| compound | symmetry | case | functional | remark | result |
|---|---|---|---|---|---|
| thermal ALD of Mo on Mo(321) using MoF₆ and NH₃ | - | doses: 10 Pa for 2 s then 100 Pa for 10 s, with 5 s purges | a mean-field microkinetic model on rev-vdW-DF2 (worse than guessing on published processes) | this model missed its lab check; every site acts as a step edge in the model; saturation is unsure, as dense layers rebuild the surface; no growth of Mo; that may be false, as this functional puts deposition too far uphill | net growth per cycle (GPC) of Mo at 300 °C -0.13 atoms/nm²; net growth per cycle (GPC) of Mo at 400 °C 0.13 atoms/nm² |
| hydroxylated m-HfO₂(-111) with 2.3 terminal and 2.3 bridging OH groups per nm² | - | band of the Hf-O stretch of O bonded to two Hf (mixed with the skeletal bend at Hf bonded to two Cl and two O; one mode per cell) at the reacting site after the step O-H* + O-HfCl3* → (O)2HfCl2* + HCl (earlier: HfCl4 binds at O-H and loses Cl as HCl), simulation cell of 1.3 nm² | rev-vdW-DF2 | the product may have lower forms | mean length of the bonds involved in the stretch 2.036 Å |
| gas-phase reaction SbH2(NiPr2) → SbH + HNiPr2 | - | - | ωB97M(2)//PBE0-D3(BJ) | not checked against measurements | 298 K reaction enthalpy 68.3 kJ mol⁻¹ |
| antiperovskite Y₃TlC | #221 | crystal structure from r2SCAN | HSE06 + Boltzmann transport with a constant mean free path | the same calculation in r2SCAN missed its lab check; its Fermi surface is small, so slight doping could change this greatly | initial slope dρ_H/dB of the ordinary Hall resistivity at 295 K (negative if electron-like) -270 ×10⁻¹⁰ m³/C |
| otherwise H-covered Si(110) | - | reaction SiCl3* + H* → SiCl2* + HCl(g) (elimination from an adsorbed fragment; the group's Cl leaves with the other site's H, and its Si atom bonds to that site) at two bonded surface atoms (Si-SiCl3 and Si-H), 1.25 nm² cell | HSE06-D3(BJ)//r2SCAN+rVV10 with a ωB97M-V cluster correction | not checked against measurements | energy barrier 3.35 eV; reverse energy barrier from the product state before desorption 0.87 eV |
| amorphous Ga-Zn oxide (Ga:Zn = 1:2) | - | O atom (bonded to 1 Ga and 2 Zn at 1.81 to 1.88 Å), defect-free, quenched sample 1 | LAK on r2SCAN geometries | such values missed their lab check; a learned potential made the glass | ¹⁷O QCC (C_Q) 4.09 MHz |
| aqueous conversion of [Hf(C2H4NO2)(OH)4]⁻ (distorted octahedral, singlet, ligand bound by 1 amine N and 1 carboxyl O) to [Hf(C2H4NO2)(OH)4(H2O)]⁻ (octahedral, singlet, ligand bound by 1 carboxyl O) | - | balanced by liquid water; ligand, in any protonation state: glycinate | LC-ωPBE-D3(BJ)/SMD//B3LYP-D4 with no outer waters | not checked against measurements | standard Gibbs energy change at 25 °C 30.1 kJ mol⁻¹ |
| underdense amorphous InGaZnO₄ of density 5.24 g/cm³ | - | nearest metal to an H on metal at an O vacancy holding one H (charge +1) | HSE06 ΔSCF on r2SCAN geometries | not checked against measurements; a learned potential made the glass; without the cell's charged background, about 0.2 eV higher per unit of positive charge; some sites include a lasting rearrangement of the glass | average In 3d binding energy shift for 4 sites occupied by In, with respect to the In average in the defect-free film 0.13 eV; minimum In 3d core-level shift (CLS) across 4 In sites, referenced to the mean In binding energy in the defect-free film -0.07 eV; E_b(In 3d, highest of 4 In sites) − E_b(In 3d, defect-free film mean) 0.41 eV |
| reaction CF₃CHF(g) + e⁻ → C₂HF₃(g) + F⁻(g) | - | parent molecule: 1,2,2,2-tetrafluoroethyl radical | PBE0-D3(BJ)//ωB97X-D3(BJ) | not checked against measurements | 0 K thermochemical threshold energy -0.28 eV |
| Ta-terminated rock-salt TaN(111) / MnP-type NiSi(010) junction | - | stack order bottom → top, 10:3 coincidence-lattice match, strained by at most 1.7%, twist angle 7° between consecutive crystals' close-packed rows | LAK + Landauer transport | the same calculation in r2SCAN missed its lab check on sharp joins of pure metals; an idealized interface; may not be converged; a lower structure may exist | areal resistance 2.41 fΩ m²; ⟨R⟩ for electrons incident from the bottom TaN 83.5 %; R̄ for electrons incident from the upper NiSi 49.2 %; G/A (Landauer) 0.2757 ×10¹⁵ S/m² |
| clean GaAs(001)-c(4×4)α | - | reaction AsH3(g) → AsH2* + H* (dissociative adsorption; AsH2 goes to the Ga atom and H to the As atom) at the two atoms of one dimer (bare Ga and bare As), the dimer is the middle one of its block, 1.28 nm² cell | transition-state theory on HSE06-D3(BJ)//r2SCAN+rVV10 | r2SCAN+rVV10 missed its lab check on barriers | log10 of the rate in s⁻¹ per unoccupied site for gas-phase reactant at 1 Torr crossing the barrier at 400 °C -0.6; log10 of the rate in s⁻¹ per unoccupied site for gas-phase reactant at 1 Torr crossing the barrier at 550 °C 0.0; log10 of the rate in s⁻¹ per unoccupied site for gas-phase reactant at 1 Torr crossing the barrier at 700 °C 0.5; log k (base 10, s⁻¹) referenced to the adsorbed state, T = 400 °C 4.1; log k (base 10, s⁻¹) referenced to the adsorbed state, T = 550 °C 5.7; log k (base 10, s⁻¹) referenced to the adsorbed state, T = 700 °C 6.8 |
| neutral Ga atom interacting with a neutral Pt atom in vacuum | - | lowest-lying state found, taken as positive with the positive pole at Pt | scalar-relativistic r2SCAN | - | dipole moment with the atoms 0.35 Å apart -1.08 D; dipole moment with the atoms 0.4 Å apart -1.80 D; dipole moment with the atoms 0.45 Å apart -2.95 D; dipole moment with the atoms 0.5 Å apart -2.95 D; dipole moment with the atoms 0.6 Å apart -2.43 D; dipole moment with the atoms 0.7 Å apart -1.75 D |